Computed values

According to revPBE+D3, calcite-type vanadium(III) borate in R-3c has a m<sub>spin</sub>(V) of 1.59 Bohr magnetons.